Computed values

[HSE06 hybrid DFT] MnRb₂GeI₆ [P1]: calculated direct band gap = 3.31 eV, calculated Eg^SOC = 3.01 eV